{"compound": "ScTaO4", "space_group": "Cmc21", "system": "at 3 GPa", "method": "DFT (PBE)", "calculated direct band gap [eV]": 3.808}
{"compound": "Hg3CdMgTe5", "space_group": "Imm2", "method": "PET-OMat-S (machine-learned potential)", "isotropic shear modulus μ (Hill approximation) [GPa]": 13.48, "VRH-averaged elastic modulus E [GPa]": 35.59, "Poisson's ratio from the Hill-averaged bulk and shear moduli": 0.320, "longitudinal wave speed cL in a polycrystal [km/s]": 2.844, "transverse sound velocity vt of the polycrystalline aggregate [km/s]": 1.464, "Debye temperature from elastic constants [K]": 147.3}
{"compound": "WRbAs2F", "space_group": "P4/mmm", "method": "DFT (PBE)", "calculated band gap Eg [eV]": 0.00}
{"compound": "ordered Mg0.625Cd0.375S", "space_group": "P-4", "system": "[100] axis strained uniaxially by +1%", "method": "WC", "V/N [Å³ per atom]": 23.8}
{"compound": "In2Na4SbAs", "space_group": "P4/mmm", "method": "DFT (PBEsol)", "enthalpy of formation [eV per atom]": -0.18}
{"compound": "BiMgCs", "space_group": "P4/nmm", "method": "r2SCAN meta-GGA", "V/N [Å³ per atom]": 38.7}
{"compound": "SnHfSr2O6", "space_group": "P4/m", "method": "WC", "calculated direct band gap [eV]": 3.550}
{"compound": "Sn3CdO4", "space_group": "P4mm", "method": "PBE+D3(BJ)", "density of states within about 0.2 eV of the Fermi energy [states/eV per atom]": 0.073}
{"compound": "YScAl2N4", "space_group": "P2/m", "method": "DFT-LDA", "lattice parameter a [Å]": 5.286, "cell parameter along the b axis [Å]": 3.095, "c-axis length [Å]": 5.361, "D_calc [g/cm³]": 4.904, "average nearest-neighbor distance ⟨dNN⟩ [Å]": 2.126, "lattice angle β of the conventional cell [degrees]": 109.7}
{"compound": "Ti2HfPb3O9", "space_group": "Pmm2", "method": "MACE-MPA-0 (machine-learned potential)", "remark": "without LO-TO splitting", "top zone-centre optical mode [1/cm]": 720}
{"compound": "Co2Fe", "space_group": "P-6m2", "system": "(0001) in-plane biaxial strain of +1.2%", "method": "DFT (PBEsol)", "density of states within about 0.2 eV of the Fermi energy [states/eV per atom]": 1.530, "largest on-site spin moment [Bohr magnetons]": 1.926, "energy difference ΔE with respect to the unstrained lattice [meV/atom]": 4.169}
{"compound": "TiSnBa2O6", "space_group": "Amm2", "method": "PW91", "remark": "doubtful: it includes the strain energy of another functional's geometry", "enthalpy of formation [eV per atom]": -2.67}